First-principles data

The (111) surface of niobium zinc nitride (Nb3Zn3N) (space group Fd-3m) was studied in r²SCAN+rVV10, where its surface energy equals 2.43 J/m².
Within r2SCAN, the (010) surface of TaW3 (space group Immm) is found to have a surface energy of 3.37 J/m².